DFT results

crystal	space group	case	functional	remark	result
trimethylsilylated α-cristobalite SiO<sub>2</sub>(101) (2.4 OSiMe3/nm², 2.4 OH/nm²)	-	O atom (in C5H10O2; bonded to C, and to Si of the surface) of reacted tBuCOOH (turned into C6H13O2 (with CH3 from the slab, on Si)), at a coverage of 0.61/nm²	r²SCAN on r²SCAN+rVV10 geometries	one of several forms of this termination; other products may be lower	ground-state partial charge on O from Bader analysis -1.41 e; Bader charge on O in the core-hole state, including the charge of the hole -0.80 e; adsorbate Bader electron gain in the core-hole state (overstates charge transfer) 0.33
bare (0001) surface of α-Al<sub>2</sub>O<sub>3</sub>	-	O atom (bonded to C; one of 3 alike) of intact adsorbed W(CO)6, at a coverage of 0.73/nm²	r²SCAN on r²SCAN+rVV10 geometries	-	ground-state partial charge on O from Bader analysis -1.11 e
hydroxylated hexagonal La2O3(0001), with 10.0 OH per nm²	-	surface O atom (bonded to H and 3 La, and to Hf of the adsorbate; donating an H bond to N; 0.1 Å below the adsorbate-free surface's top heavy atom) beside the adsorbed product of the step O-H* + Hf(NMe2)4 → O-Hf(NMe2)3* + HNMe2, coverage 0.83 per nm²	r²SCAN on r²SCAN+rVV10 geometries	one of several forms of this termination; the surface is metastable, as it has a lower form; the product may have lower forms	ground-state partial charge on O from Bader analysis -1.37 e
beta-Ga2O3	C2/m	In on Ga's site, charge 0, on the Ga site with 6 O at 1.94 to 2.07 Å, atom: O with 2 Ga at 1.82 Å and 1 In at 2.07 Å, 2.1 Å from the defect	DFT-r2SCAN	-	ground-state q<sub>Bader</sub>(O) -1.30 e; change in O Bader charge relative to the perfect crystal 0.00 e
orthorhombic-phase Hf<sub>0.5</sub>Zr<sub>0.5</sub>O<sub>2</sub> with TiN(111) top and bottom electrodes and 5.6 O atoms added per nm²	-	O atom (bonded to 3 Ti at 2.17 to 2.27 Å and 2 Zr at 2.18 to 2.43 Å; 3.3 Å from the defect's centre; 1.4 Å outside the electrode's outer plane that the polarization points away from) at Cl on O's site (1.6 Å into the orthorhombic Hf0.5Zr0.5O2 from the electrode's outer plane that the polarization points away from) in a stack	DFT-r2SCAN	one small model of the interface; the oxide has a head-to-head domain wall	Bader partial charge q of oxygen (ground state) -1.41 e
monoclinic IGZO	P2/m, no. 10	lithium-aluminum pair (Li<sub>Zn</sub>–Al<sub>Zn</sub>), Ga and Zn ordered in rows, charge 0, atom: O with 2 Ga at 1.87 to 2.03 Å, 1 Li at 1.96 Å and 1 Zn at 1.96 Å, 2.0 Å from the defect	DFT-r2SCAN	-	ground-state q<sub>Bader</sub>(O) -1.32 e; change in O Bader charge relative to the perfect crystal -0.02 e
wurtzite aluminum nitride	P6<sub>3</sub>mc, no. 186	oxygen-gallium pair (O<sub>N</sub>–Ga<sub>Al</sub>), charge +1, atom: O with 3 Al at 1.92 to 1.94 Å and 1 Ga at 2.09 Å, part of the defect	DFT-r2SCAN	-	ground-state q<sub>Bader</sub>(O) -1.65 e
clean (100) surface of MgO	-	O atom (in C5H7O2; bonded to C, and to Mg of the surface; accepting an H bond from O; one of 2 alike) of reacted acetylacetone (enol) (split into C5H7O2 (on Mg) and H (on O)), at a coverage of 0.71/nm²	r²SCAN on r²SCAN+rVV10 geometries	other products may be lower	ground-state partial charge on O from Bader analysis -1.29 e; Bader charge on O in the core-hole state, including the charge of the hole -0.76 e; adsorbate Bader electron gain in the core-hole state (overstates charge transfer) 0.10
Ni3Si	Pm-3m	O migration by the interstitial mechanism, at the highest saddle for diffusion in three dimensions, O next to 4 Ni and 2 Si	DFT-r2SCAN	-	QTAIM atomic charge q(O) -1.39 e; volume of the O atom's Bader basin 8.2 Å^3
monoclinic zirconium dioxide	P2<sub>1</sub>/c, no. 14	nitrogen-aluminum pair (N<sub>O</sub>–Al<sub>Zr</sub>), charge state +2, at the O site coordinated by 3 Zr at 2.05–2.16 Å	DFT-r2SCAN	-	average net Bader charge of 2 oxygen atoms at a distance of 1.9 Å from the defect centre -0.90 e; average net Bader charge of 2 oxygen atoms at a distance of 2.4 Å from the defect centre -1.44 e; q<sub>Bader</sub>(Zr) for one atom 2.7 Å from the defect center 2.61 e; average net Bader charge of 2 oxygen atoms at a distance of 2.8 Å from the defect centre -1.46 e; average net Bader charge of 2 oxygen atoms at a distance of 3.1 Å from the defect centre -1.31 e; average net Bader charge of 2 oxygen atoms at a distance of 3.4 Å from the defect centre -1.33 e
bixbyite indium(III) oxide	-	vacancy-zirconium pair (V<sub>In</sub>–Zr<sub>In</sub>), charge state -2, on the In site with 6 O neighbors at 2.18 Å and the In site with 6 O neighbors at 2.13–2.23 Å	DFT-r2SCAN	-	q<sub>Bader</sub>(O) for one atom 3.2 Å from the defect center -1.33 e; q<sub>Bader</sub>(O) for one atom 3.7 Å from the defect center -1.33 e; average net Bader charge of 2 oxygen atoms at a distance of 3.9 Å from the defect centre -1.25 e; average net Bader charge of 2 indium atoms at a distance of 4.4 Å from the defect centre 1.93 e; q<sub>Bader</sub>(In) for one atom 4.9 Å from the defect center 1.93 e
silicon (100) surface in the 2×1 reconstruction with one fluorine atom bonded to each dimer atom	-	O atom (in C2H4O2; bonded to H and C) of reacted acetic acid (inserted into a surface Si-Si bond), at a coverage of 0.85/nm²	r²SCAN on r²SCAN+rVV10 geometries	other products may be lower	ground-state partial charge on O from Bader analysis -1.20 e; Bader charge on O in the core-hole state, including the charge of the hole -0.74 e; adsorbate Bader electron gain in the core-hole state (overstates charge transfer) 0.23
bare Co(0001)	-	O atom (bonded to H and C, and to Co of the surface) of intact adsorbed iPrOH, coverage 1.19 per nm²	r²SCAN on r²SCAN+rVV10 geometries	the hole is probably overscreened in this small cell	Bader charge on O in the core-hole state, including the charge of the hole -0.83 e; adsorbate Bader electron gain in the core-hole state (overstates charge transfer) 0.39
bare TiN(100)	-	O atom (bonded to S) of intact adsorbed MeSO3H, coverage 0.86 per nm²	r²SCAN on r²SCAN+rVV10 geometries	at best metastable, as a reacted form is lower; the hole is probably overscreened in this small cell; a charge-transfer final state, so the main line may lie higher	Bader charge on O in the core-hole state, including the charge of the hole -0.83 e; adsorbate Bader electron gain in the core-hole state (overstates charge transfer) 0.80
bare monoclinic HfO2(-111)	-	surface O atom (bonded to 2 Hf, and to C of the adsorbate; level with the adsorbate-free surface's top heavy atom) beside intact adsorbed hexafluoroacetylacetone (enol), coverage 0.76 per nm²	r²SCAN on r²SCAN+rVV10 geometries	at best metastable, as a reacted form is lower	ground-state partial charge on O from Bader analysis -1.26 e; Bader charge on O in the core-hole state, including the charge of the hole -0.74 e
TiN(001)/a-HfO<sub>2</sub>/TiN(001) (+5.2 O/nm²)	-	O atom (bonded to 3 Hf at 2.03 to 2.23 Å; 2.6 Å from the defect's centre; 4.5 Å into the amorphous HfO2 from the electrode's outer plane) at an O vacancy (4.2 Å into the amorphous HfO2 from the electrode's outer plane) in a stack	DFT-r2SCAN	one small model of the interface; the stack has a lower, rebuilt form; includes a wider rearrangement of the stack; atoms move off their sites; the defect has rebonded away from its first site	Bader partial charge q of oxygen (ground state) -1.34 e; core-hole-induced increase in on-site electron occupation for bands within about 1 eV of E<sub>F</sub> 0.00